Computed values

compound & symmetry & theory & atomic volume [Å3/atom] \\
\hline
rhombohedral CdPb₃S₃Se & No. 160 & DFT-r2SCAN & 25.6 \\